Simulation summary

ωB97M-V//r2SCAN+rVV10 predicts that the reaction OH* + CF3COOH → O2CCF3* + H2O on OH-terminated amorphous Al2O3 (7.2 OH nm⁻²) (lateral cell area: 1.11 nm²) (remark: not checked against measurements; one patch of a glass that a learned potential made; the slab has a lower form) has an adsorbed-product state energy with respect to the isolated reactants of -1.41 eV, an E(separated products) − E(separated reactants) of -0.01 eV and an E_des of the gaseous product of 1.40 eV.
harmonic transition-state theory on rev-vdW-DF2 gives the conversion of adsorbed CHCCHCHCCH and adsorbed oxygen into adsorbed CHCCHCHCC and adsorbed OH on Mo(111) (remark: this method missed its lab check on barriers) a log10(kf/s⁻¹) at 200 °C, per site at unit coverages of 0.4, a log10(kf/s⁻¹) at 300 °C, per site at unit coverages of 2.6, a log10(kf/s⁻¹) at 400 °C, per site at unit coverages of 4.2 and a log10 kb (s⁻¹ per site, unit coverages) at 300 °C of 5.4.
HSE06 gives the vacancy-nitrogen pair (V_O–N_O) in indium gallium zinc oxide (P2/m) (Ga and Zn ordered in rows, charge 0, spin 1/2, on the O site with 2 Ga and 2 Zn at a mean 1.99 Å and the O site with 2 Ga and 2 Zn at a mean 2.03 Å, about C1 symmetry, nucleus: Zn with 4 O at 1.96 to 2.17 Å, 3.32 Å from the atom with the most spin) (remark: this charge is never the stable one; the isotropic part lacks core polarization) a ⁶⁷Zn principal hyperfine coupling constant (smallest in magnitude) of 82.0 MHz, an intermediate-magnitude principal value of the ⁶⁷Zn hyperfine tensor of 84.4 MHz and a ⁶⁷Zn HFC tensor eigenvalue of greatest magnitude of 96.5 MHz.
HSE06 predicts that a substitutional cobalt impurity at the hafnium site in m-hafnium(IV) oxide (total magnetic moment 3 μB for q = +2 and 2 μB for q = +1, metastable configuration at q = +2) (remark: the same atoms are lower as another defect; the spin is unsure; the host also self-traps holes; such energies were too low in their lab check) has a vertical excitation energy from the VBM to the defect level, initial charge state +2 of 1.39 eV.
HSE06 predicts that an N dangling bond (backed by two Ga and one Al) near the interface of Al2O3 on Al0.25Ga0.75N(0001) (1.1 Å into the Al0.25Ga0.75N from interface 2, the N face, (000-1), of Al0.25Ga0.75N against Al2O3, total charge +1, reaction: among the atoms of N-H + H on an anion, a step that breaks N-H and O-H and forms N-H and O-H) (remark: one path at one site in one model; not checked against measurements) has a total-energy change from initial to final state of 0.00 eV.
PBEsol gives Ruddlesden-Popper Ca2TiO4 ((001) film at 0% biaxial strain, space group Pbca, the ideal Ruddlesden-Popper cell's axes a ≤ b) (remark: not checked against measurements) an a of 3.814 Å, a b of 3.814 Å, a c lattice parameter of 11.780 Å, a V/Z of 85.67 Å3 and a mean angle subtended at a shared anion by adjacent octahedral cations of 157.0 deg.
HSE06 predicts that C on O's site in monoclinic ZrO2 (P21/c) (charge +3, spin 1/2, on the O site with 3 Zr at a mean 2.09 Å, about C1 symmetry, nucleus: Zr with 6 O at 2.06 to 2.21 Å and 1 C at 2.33 Å, 2.33 Å from the atom with the most spin) has a CQ(⁹¹Zr) of 39.3 MHz, a η_EFG of 0.19, a local spin population from Voronoi analysis of 0.111 electrons, a l = 0 projected spin population in the atom's PAW sphere of 0.010 electrons, a net p-electron spin within the atom's projector augmented-wave sphere of 0.005 electrons and an integrated d spin density inside the atomic PAW sphere of 0.074 electrons.
r2SCAN+rVV10 predicts that an originally pristine α-quartz SiO2(0001) siloxane surface that has adsorbed 7.0 HF per square nanometer (lateral cell area of 1.44 nm²) (remark: a rebuilt layer, which a real surface needn't reach) has an average Bader charge on added F atoms coordinated to 1 Si of -0.87 e and an average F-Si distance for added F with 1 bonded Si neighbors of 1.580 Å.